Computed values

r²SCAN gives a free-standing (0001) nanofilm (thickness 1.86 nm) of Ti (P63/mmc, No. 194) (8-atomic-layer film with current flowing along [1-100] at 300 K) (remark: not checked against measurements; magnetic here, unlike the bulk, perhaps spuriously; functionals differ widely on its moments) a ballistic conductance per unit width of 12.9 G₀/nm, an area-specific ballistic conductance G_bal/A of 0.540 ×10¹⁵ S/m², a ballistic conductance per unit area relative to bulk of 0.909, a σ/σ_bulk in the constant relaxation time approximation with τ = τ_bulk of 0.815 and a G↑/(G↑ + G↓) in the ballistic limit (↑ = majority spin) of 58 %. r²SCAN gives a Zn atom (bonded to 4 O; 3.61 Å from the defect) at an O vacancy with one H 2.5 Å away (charge -1; as H on metal; the missing O was bonded to 1 Ga and 3 Zn; the metals nearest to the vacant site are Ga at 1.6 Å, Zn at 1.6 Å, Zn at 1.7 Å, Zn at 2.5 Å and Ga at 3.2 Å) in amorphous Ga-Zn oxide (Ga:Zn = 1:5) (remark: not checked against measurements; a learned potential made the glass; metals trap two of the electrons, and in HSE06 such forms are almost never as stable as charge +1; without the cell's charged background, about 0.2 eV higher per unit of positive charge; with the core hole its sign may differ) an initial-state zinc 1s core-electron binding energy minus its mean value in the film without defects of -0.21 eV and an initial-state Zn 1s core-level binding energy shift relative to the same atom in the defect-free structure of 0.15 eV. r2SCAN+rVV10 gives a shorted capacitor of tetragonal (P4mm) BaTiO3 (001) between Pt(001) electrodes (17 cation planes thick, ending in TiO2, fcc Pt strained to fit the film, abrupt single-domain model, with Nb in place of all the outermost cations at its top interface, polarized toward the top interface, reached by spontaneous reversal from the opposite polarity, at the interface that the polarization points toward) (remark: not checked against measurements) an interfacial separation (outermost film cations to first electrode plane) of 2.49 angstrom, an interface-plane rumpling on the electrode side of 0.16 angstrom, a QTAIM charge per unit area on the closer half of the electrode of -2.64 e/nm², an average Bader charge per O atom in the film's outermost O layer of -1.23 e and a maximum vertical offset Δz of the film's O from its outermost cations (positive toward the electrode) of -0.37 angstrom. r2SCAN molecular dynamics gives one impact of a neutral 25 eV Ne atom on rearranged form of bare β-Si3N4(0001) (incident along the normal, on a line that passes 1.78 Å from N 0.8 Å below the top and 0.46 Å from Si 1.9 Å below the top, slab at 0 K) (remark: not checked against measurements; one trajectory, not a mean) an E_kin(reflected Ne) of 5.62 eV, a ratio of outgoing to incoming kinetic energy for scattered neon of 22.5 %, a final polar angle of the scattered Ne atom relative to the surface normal of 26 ° and a θ_scat of reflected Ne (measured from the incident direction) of 154 °. harmonic transition-state theory on RPBE//rev-vdW-DF2 predicts that the reaction MoH2(EtCp)2* → MoH2(cyclo[C(CH2CH2)CHCHCHCH])(EtCp)* + H* on Mo(110) precovered with 9.1 H per nm² (1.75 nm² surface supercell) (remark: an adsorbate's ring lies on the surface, and has nearly left its metal; may be too fast, as any rise to the separated fragments isn't counted) has a log10(k1/s⁻¹), forward step, T = 200 °C of -0.3, a log10(k1/s⁻¹), forward step, T = 300 °C of 1.9 and a log10(k1/s⁻¹), forward step, T = 400 °C of 3.3. HSE predicts that the Ir_Ge defect in rutile GeO2 (P42/mnm, No. 136) (total spin moment of 2 μB in the +1 charge state and 1 μB in the 0 charge state) (remark: such barriers missed their lab check, and real ones can be far lower) has a classical barrier to electron trapping by the defect in charge state +1, from configuration-coordinate curves of 0.87 eV, a Marcus barrier for conduction-band electron capture by the +1 charge state of 0.88 eV, a classical thermal barrier for hole capture from the 1D configuration-coordinate model, starting charge state 0 of 0.19 eV and a Marcus barrier for hole capture in charge state 0 of 0.18 eV. r2SCAN+rVV10 on rescaled r2SCAN geometries predicts that Cl bound to a monovacancy in Nb (Im-3m, No. 229) (vacancies in thermal equilibrium, HCl and H2 partial pressures of 1 bar each, neglecting compound formation) (remark: not checked against measurements) has a log10 of the chlorine solubility (atoms per host atom) at 100 °C of -27.5, a log10 of the chlorine solubility (atoms per host atom) at 400 °C of -17.0 and a log10 of the chlorine solubility (atoms per host atom) at 800 °C of -12.0. r2SCAN+rVV10 on rev-vdW-DF2 geometries predicts that an ordered monolayer of the alkyne C10H18 (R-C≡CH → RCC* + ½ H2, R = octyl) on pristine NiAl(110) (2-molecule cell, 3.46 molecules/nm²) (remark: this kind of calculation missed its lab check; such changes were mostly too negative) has a work function shift relative to the uncoated surface of -1.51 eV. r2SCAN with a full core hole predicts that an O atom (neighbours Ga at 1.86 Å (which has 5 O), Ga at 1.89 Å (5 O), In at 2.16 Å (5 O)) in non-crystalline InGaZnO4 (defect-free, melt-quenched sample 6, broadened by 1 eV, energy scale aligned to the experimental peak of ZnO) (remark: such values missed their lab check; a learned potential made the glass) has an oxygen K-edge photoabsorption onset (defined by σ reaching 0.25 Mb) of 532.03 eV, an E_centroid (O K-edge XAS, 528–548 eV) of 538.92 eV, a X-ray absorption peak energy Ep (O K edge, 1st of 3 peaks) of 533.4 eV, an E_peak (O K-edge XAS, 2nd of 3 peaks) of 539.0 eV and an oxygen K-edge NEXAFS peak position (3rd peak out of 3) of 540.9 eV. rev-vdW-DF2 with spin-orbit coupling gives an antiparallel bilayer of H-WTe2 in AbA CbC stacking (stacking listed bottom to top, anions in uppercase) (remark: not checked against measurements) an absolute K-point VBM position (referenced to the vacuum above) of -4.639 eV, a projected weight of the highest-energy valence band state on layer 1 from the bottom of 50 %, a projected weight of the highest-energy valence band state on layer 2 from the bottom of 50 %, a CBM energy at the K point referenced to the top-surface vacuum level of -3.840 eV, a proportion of the conduction-band-edge state localised in layer 1 from the bottom of 50 % and a proportion of the conduction-band-edge state localised in layer 2 from the bottom of 50 %. HSE06-D3(BJ)//r2SCAN+rVV10 predicts that the etch step (*Ge)3Ge(CH3) + HF(g) → (*Ge)2GeF(CH3) + *GeH (HF breaking the Ge-Ge back bond) on Ge(111) covered by 1 ML H (one per top Ge atom) (surface unit cell of 1.25 nm²) (remark: not checked against measurements) has an initial-state adsorption energy E_ads (negative values indicate binding) of -0.16 eV and a reaction energy from the separated reactants to the product of 0.75 eV. r2SCAN ΔSCF on r2SCAN+rVV10 geometries predicts that a C atom (bonded to 3 H and Si; C-Si 1.86 Å; one of 2 alike) of intact adsorbed SiMe3(NEt2) on Ru(0001), with a quarter layer of O in hcp hollows (2×2) (coverage 0.99 per nm²) (remark: not checked against measurements; the hole is probably overscreened in this small cell) has a core-level C 1s binding-energy shift (relative to C bonded to 3 H and Si in gaseous SiMe3(NEt2), after adding the adsorbate-free surface's work function) of -0.14 eV.